- hexagonal PtRhCo6 (space group P-6m2, #187): DFT-r2SCAN bulk modulus 229 GPa
- rhombohedral Al2Au5SrAs (space group R3m, #160): DFT-r2SCAN density 10.78 g/cm³, energy above competing phases 38 meV/atom, cohesive energy 3.75 eV/atom, states at Fermi level 0.26 per eV per atom